## α-cristobalite SiO2(101) with 4.9 single silanols per nm², Sn atom (in C6H17N3Sn; bonded to 3 N, and to O of the surface) of the adsorbed product of the step O-Sn(NMe2)3* + H → O-Sn(NMe2)2(NMeCH2)* + H2 (earlier: Sn(NMe2)4 binds at O-H and loses NMe2 as HNMe2), coverage 0.61 per nm²
r²SCAN+rVV10 results
remark: the product may have lower forms
shortest Sn–N bond: 2.03 angstrom
Sn-N bond length (max): 2.06 angstrom
bond length between adsorbate Sn and surface O: 1.95 angstrom
vertical offset Δz from the highest non-H atom of the pre-adsorption surface: 1.5 angstrom